With r²SCAN, we obtain for wurtzite AlN with Cr on 4.17% of the cation sites (stress-free, one quasi-random Al46Cr2N48 cell, uniform polarization reversal through the layered hexagonal structure) (remark: the same calculation in r2SCAN+rVV10 missed its lab check; real films switch at far lower fields) a forward-switching intrinsic E$_{c}$, from the steepest gradient of the energy–polarization path of 28.7 MV/cm and an intrinsic E$_{c}$ from the steepest slope of the path (backward) of 28.6 MV/cm. With r²SCAN, we obtain for an In atom (neighbours O at 2.08, 2.09, 2.11, 2.28 and 2.34 Å; nearest metal Zn at 3.04 Å; 4.16 Å from the defect) at an O vacancy (charge +1; the missing O was bonded to 1 In and 3 Zn; nearest metals Zn at 1.5 Å, Zn at 2.1 Å, In at 2.5 Å, Zn at 3.5 Å and Ga at 3.6 Å) in amorphous In-Ga-Zn oxide (In:Ga:Zn = 2:1:2) (remark: not checked against measurements; a learned potential made the glass; it may ionize in a larger cell; this method's Ga and In couplings were 30 to 70% too small in two measured radicals; the isotropic part lacks core polarization; this form is never the stable one in HSE06) an a$_{iso}$(¹¹⁵In) of 91.8 MHz, a smallest-magnitude principal value of the ¹¹⁵In hyperfine tensor of 90.8 MHz, a principal hyperfine parameter A$_{ii}$ of ¹¹⁵In (second largest in magnitude) of 91.3 MHz and a ¹¹⁵In hyperfine interaction along the principal axis of strongest coupling of 93.3 MHz. With r2SCAN+rVV10, we obtain for wurtzite AlN alloyed with Sc at 8.33% of the cation sites (σ = 0, Al$_{44}$Sc$_{4}$N$_{48}$ SQS (one configuration), lowest path found for P reversal of 48 f.u., no constraint on the path) a volume per cation site at the transition state of 21.71 Å³, a (c/a)_TS of 1.602 and a calculated band-gap energy (at the transition state) of 4.17 eV. With transition-state theory on HSE06-D3(BJ)//r2SCAN+rVV10, we obtain for the reaction O-H* + AlMe2(OiPr) → O-AlMe2* + iPrOH (AlMe2(OiPr) = isopropoxodimethylaluminium) on amorphous HfO$_{2}$ with 6.7×10¹⁴ OH/cm² (1.19 nm² supercell, gas pressure 10 Pa) (remark: r2SCAN+rVV10 missed its lab check on sticking probabilities; includes a rearrangement of the surface; one patch of a glass that a learned potential made) an Arrhenius activation energy for reaction from the adsorbed state (250 °C) of 0.36 eV and a log10 k$_{fwd}$ (k$_{fwd}$ in s⁻¹, adsorbed reactant) at 250 °C of 9.4. Calculations on the reaction Ru(CO)2* → Ru(CO)* + CO* on Ru(10-15) with rev-vdW-DF2 (remark: this method puts whole depositions too far uphill) yield a reaction energy with each species adsorbed separately of -0.23 eV. With transition-state theory on HSE06-D3(BJ)//r2SCAN+rVV10 with a ωB97M-V cluster correction, we obtain for the reaction Si2H6(g) → SiH3* + SiH3* (dissociative adsorption) at the two atoms of one dimer (bare Si and bare Si) on otherwise H-terminated Si(001)-(2×1) (cell cross-section 2.36 nm² parallel to the surface) (remark: r2SCAN+rVV10 missed its lab check on barriers) a log10(rate/s⁻¹) per free site from the gas at 1 Torr, 400 °C of 0.5, a log10(rate/s⁻¹) per free site from the gas at 1 Torr, 600 °C of 1.0, a log10(rate/s⁻¹) per free site from the gas at 1 Torr, 800 °C of 1.3, a log10(rate/s⁻¹) per free site from the gas at 1 Torr, 1000 °C of 1.6, a log10 of the rate constant in s⁻¹ from the adsorbed state at 400 °C of 7.6 and a log10 of the rate constant in s⁻¹ from the adsorbed state at 600 °C of 8.8. Calculations on gaseous MnBr(CO)2 (name: bromodicarbonylmanganese) with ωB97M-V//ωB97X-D3(BJ) (remark: a ground state's spin is unsure; spin-contaminated) yield an energy change of the anion on relaxation from the neutral geometry of -0.41 eV. With PBEsol, we obtain for polar orthorhombic (Pca21) HfO2 with Y on 3.12% of the cation sites and Nb on 3.12% of the cation sites (stress-free, one quasi-random Hf30YNbO64 cell, uniform polarization reversal with oxygen crossing the cation planes, through Pbcm) (remark: the same calculation in r2SCAN+rVV10 missed its lab check; real films switch at far lower fields) a forward-switching intrinsic E$_{c}$, from the steepest gradient of the energy–polarization path of 19.5 MV/cm and an intrinsic E$_{c}$ from the steepest slope of the path (backward) of 20.8 MV/cm. Calculations on randomly distributed B interstitials in Mo in #229 (N$_{defects}$/N$_{sites}$ = 3.0/100) with LDA on PBEsol geometries yield a N(E$_{F}$) of 0.63 states/(eV atom). Calculations on P_S in free-standing puckered monolayer GeS with HSE06 yield a lowest-energy charge state for a mid-gap Fermi level of -1 e, an upper limit of the stable charge-state range of 1 e and a lowest accessible stable charge state q of -1 e. Calculations on the gas-phase dissociation SeH(OEt)⁺ → SeH + OEt⁺ (rearranged) with ωB97M-V//ωB97X-D3(BJ) (remark: not checked against measurements; the ion is at best metastable) yield an energy change on dissociation at 0 K of -0.19 eV. With PBEsol (partly with r2SCAN force constants) + T-matrix and Boltzmann transport, we obtain for Sn$_{In}$ in cubic In$_{2}$O$_{3}$ (In(S$_{6}$) site, q = +1, without phonon-carrier scattering) (remark: the same calculation in r2SCAN missed its lab check on dopants that give free carriers; the defect's scattering is probably a little low) a defect density required to reduce the lattice thermal conductivity by 10% at 300 K of 9.8e+20 cm^-3.